DFT results

* Rb2CdF2Br2 (No. 139): hybrid DFT (HSE06) volume 26 Å³/atom
* Ge4Si3C (No. 156): hybrid DFT (HSE06) (remark: without LO-TO splitting) highest zone-center phonon frequency 644 cm-1